Computed values

1. RbGdCdS3 (Cmcm), 155Gd Mössbauer spectrum: r2SCAN+rVV10 Gd isomer shift relative to the SmPd3 source 0.52 mm/s, nuclear quadrupole coupling constant of gadolinium 3.89 mm/s, EFG V_zz (Gd) 8.83 ×10²¹ V/m², asymmetry parameter of the electric field gradient at Gd 0.69
2. GdMoO4 (I41/amd), 155Gd Mössbauer spectrum: DFT-r2SCAN Gd isomer shift relative to the SmPd3 source 0.63 mm/s, nuclear quadrupole coupling constant of gadolinium 6.01 mm/s, EFG V_zz (Gd) 13.7 ×10²¹ V/m², asymmetry parameter of the electric field gradient at Gd 0.00
3. TlGdTe2 (R-3m, no. 166), Mössbauer signal from 155Gd nuclei: r2SCAN+rVV10 Gd isomer shift relative to the SmPd3 source 0.54 mm/s, nuclear quadrupole coupling constant of gadolinium -0.11 mm/s, EFG V_zz (Gd) -0.24 ×10²¹ V/m², asymmetry parameter of the electric field gradient at Gd 0.45
4. GdSI (Pmmn, no. 59), Mössbauer signal from 155Gd nuclei: r2SCAN+rVV10 Gd isomer shift relative to the SmPd3 source 0.52 mm/s, nuclear quadrupole coupling constant of gadolinium 1.38 mm/s, EFG V_zz (Gd) 3.13 ×10²¹ V/m², asymmetry parameter of the electric field gradient at Gd 0.11
5. GdBe13 (Fm-3c, no. 226), Mössbauer signal from 155Gd nuclei: DFT-r2SCAN Gd isomer shift relative to the SmPd3 source 0.48 mm/s
6. Gd2OsIrP2O2 (P-4m2, no. 115), Mössbauer signal from 155Gd nuclei: DFT-r2SCAN Gd isomer shift relative to the SmPd3 source 0.54 mm/s, nuclear quadrupole coupling constant of gadolinium 4.81 mm/s, EFG V_zz (Gd) 10.9 ×10²¹ V/m², asymmetry parameter of the electric field gradient at Gd 0.11
7. Gd2AlGe6 (C2/m, no. 12), Mössbauer signal from 155Gd nuclei: DFT-r2SCAN Gd isomer shift relative to the SmPd3 source 0.66 mm/s, nuclear quadrupole coupling constant of gadolinium 1.78 mm/s, EFG V_zz (Gd) 4.05 ×10²¹ V/m², asymmetry parameter of the electric field gradient at Gd 0.87
8. GdYCu2O2Te2 (P4mm, no. 99), Mössbauer signal from 155Gd nuclei: DFT-r2SCAN Gd isomer shift relative to the SmPd3 source 0.54 mm/s, nuclear quadrupole coupling constant of gadolinium 6.79 mm/s, EFG V_zz (Gd) 15.4 ×10²¹ V/m², asymmetry parameter of the electric field gradient at Gd 0.00
9. AuCu3-type GdSn3, Mössbauer signal from 155Gd nuclei: DFT-r2SCAN Gd isomer shift relative to the SmPd3 source 0.65 mm/s, nuclear quadrupole coupling constant of gadolinium -0.03 mm/s
10. Gd2Ir3Ge5 (Ibam, no. 72), Mössbauer signal from 155Gd nuclei: DFT-r2SCAN Gd isomer shift relative to the SmPd3 source 0.65 mm/s, nuclear quadrupole coupling constant of gadolinium 2.24 mm/s, EFG V_zz (Gd) 5.10 ×10²¹ V/m², asymmetry parameter of the electric field gradient at Gd 0.99
11. GdO(NO3) (Aem2), 155Gd Mössbauer spectrum: r2SCAN+rVV10 Gd isomer shift relative to the SmPd3 source 0.55 mm/s, nuclear quadrupole coupling constant of gadolinium 4.43 mm/s, EFG V_zz (Gd) 10.1 ×10²¹ V/m², asymmetry parameter of the electric field gradient at Gd 0.16
12. RbGdCuSe3 (Cmcm, no. 63), Mössbauer signal from 155Gd nuclei: r2SCAN+rVV10 Gd isomer shift relative to the SmPd3 source 0.49 mm/s, nuclear quadrupole coupling constant of gadolinium 2.08 mm/s, EFG V_zz (Gd) 4.73 ×10²¹ V/m², asymmetry parameter of the electric field gradient at Gd 0.09
13. GdGeSbO6 (P312), 155Gd Mössbauer spectrum: DFT-r2SCAN Gd isomer shift relative to the SmPd3 source 0.55 mm/s, nuclear quadrupole coupling constant of gadolinium -4.15 mm/s, EFG V_zz (Gd) -9.43 ×10²¹ V/m², asymmetry parameter of the electric field gradient at Gd 0.00
14. Rb2GdIrO6 (Fm-3m, no. 225), Mössbauer signal from 155Gd nuclei: DFT-r2SCAN Gd isomer shift relative to the SmPd3 source 0.54 mm/s, nuclear quadrupole coupling constant of gadolinium -0.13 mm/s, EFG V_zz (Gd) -0.29 ×10²¹ V/m², asymmetry parameter of the electric field gradient at Gd 0.00
15. LiCaGdS3 (C2/m, no. 12), Mössbauer signal from 155Gd nuclei: DFT-r2SCAN Gd isomer shift relative to the SmPd3 source 0.48 mm/s, nuclear quadrupole coupling constant of gadolinium 0.30 mm/s, EFG V_zz (Gd) 0.69 ×10²¹ V/m², asymmetry parameter of the electric field gradient at Gd 0.38
16. GdAgSi (P-62m), 155Gd Mössbauer spectrum: DFT-r2SCAN Gd isomer shift relative to the SmPd3 source 0.45 mm/s, asymmetry parameter of the electric field gradient at Gd 0.43